{"compound": "In3GaTeSe3", "space_group": "Pmn21", "system": "neutral Se-on-Ga antisite, 32-atom cell", "method": "evGW@r2SCAN", "computed widest DOS gap near the Fermi level EF [eV]": 0.985, "computed electronic gap between occupied and empty levels [eV]": 0.985}
{"compound": "ordered Ta₀.₅Nb₀.₅N", "space_group": "#164", "system": "neutral missing Ta atom (v_Ta), 36-atom supercell, referenced to the pure elements", "method": "PET-OMAD-S (machine-learned potential)", "formation enthalpy [eV]": 2.20}
{"compound": "Ti2Pd2AlSb", "space_group": "I-42d", "system": "(110) surface, 8.5 Å film", "method": "r²SCAN", "E_surf [J/m2]": 1.75}
{"compound": "PtCoFe(11-20) surface", "space_group": "#187", "system": "8.2 Å thick layer", "method": "r²SCAN", "avg. NN distance rNN [Å]": 2.449, "slab thickness between the outermost nuclei [Å]": 6.250, "shortest nearest-neighbor distance [Å]": 2.355}
{"compound": "FeWNb₁₄", "space_group": "#123", "system": "neutral missing Nb atom (v_Nb) (site 4 of 5), 32-atom supercell, referenced to the pure elements", "method": "HSE06", "remark": "doubtful: it includes the strain energy of another functional's geometry", "formation enthalpy [eV]": 1.30}
{"compound": "Zn₅Ag₂Rh(100) surface", "space_group": "#139", "system": "3.9 Å thick layer", "method": "PET-MAD-S 1.6 (machine-learned potential)", "E_surf [J/m2]": 1.11}
{"compound": "IrFe₂", "space_group": "#12", "method": "PBEsol", "remark": "doubtful: it relaxed to a cell whose proportions differ from the given one's by over 8%", "magnetization M [μB per atom]": 1.52}
{"compound": "Ba2TiSnO6", "space_group": "Amm2", "system": "neutral Cu interstitial, 30-atom cell", "method": "LDA+U", "remark": "doubtful", "total spin moment ms of the cell [μB]": 0.000, "maximum local spin moment [μB]": 0.000}
{"compound": "Ba2C2Br", "space_group": "C2/c", "method": "r²SCAN", "remark": "doubtful: the average over energy may be far from the value at the Fermi level itself, and can even change the other way", "electronic density of states near the Fermi level (within about 0.4 eV) [states/eV per atom]": 0.367}
{"compound": "VP₂S₆", "space_group": "#146", "system": "2D form, 1L nanosheet", "method": "PET-OMat-S+D3(BJ) (machine-learned potential)", "E_form [eV per atom]": -0.40}
{"compound": "AlBaGe", "space_group": "#187", "system": "neutral Ge-on-Al antisite defect (Ge_Al), cell size N_atoms = 24", "method": "PBEsol", "electronic density of states near the Fermi level (within about 0.4 eV) [states/eV per atom]": 0.507}
{"compound": "AuBaSbSe₃(010) surface", "space_group": "#11", "system": "8.1 Å thick layer", "method": "PBEsol", "E_surf [J/m2]": 0.20}
{"compound": "Bi₃ScO₆(010) surface", "space_group": "#14", "system": "12.3 Å thick layer", "method": "HSE12s", "remark": "doubtful: the cell may not be fully relaxed", "ionization potential (IP) [eV]": 6.24}
{"compound": "Hf3Ir2Au3", "space_group": "P-62m", "method": "r2SCAN+SOC", "remark": "doubtful", "electronic density of states near the Fermi level (within about 0.4 eV) [states/eV per atom]": 0.452}
{"compound": "ordered Cd₀.₈Hg₀.₂Se₀.₂Te₀.₈", "space_group": "#82", "method": "PBEsol", "arithmetic mean of the Voigt and Reuss shear moduli [GPa]": 14.36, "VRH-averaged elastic modulus E [GPa]": 38.80, "elastic tensor component C11 [GPa]": 59.02, "elastic tensor component C12 [GPa]": 33.35}
{"compound": "ZrNiSi", "space_group": "I4/mmm", "system": "(100) surface, 11.1 Å film", "method": "PBEsol+DMFT", "computed E_gap [eV]": 0.00}